DFT results

Q: What does HISS give for a Si DB with two Si and one O nearest neighbours near the interface of Si(001)/SiO₂/HfO₂:Al (0.4 Å into the Si from interface 4, the lower (001) face of Si against SiO2, total charge 0, reaction: Si• + H2 → Si-H + H) (remark: one path at one site in one model; an end point may not be fully relaxed; the same calculation in HSE06 missed its lab check)?
A: The reaction energy from separated reactants to separated products is 0.81 eV.

Task: estimate the LC-ωPBE result for a dangling bond of N3≡Ga• type near the Si₃N₄ interface with both polar faces of GaN (0.6 Å into the GaN from interface 1, the Ga face, (0001), of GaN against Si3N4, total charge 0, reaction: Ga• + H2 → Ga-H + H) (remark: one path at one site in one model; not checked against measurements).
Answer: reaction energy from separated reactants to separated products 1.01 eV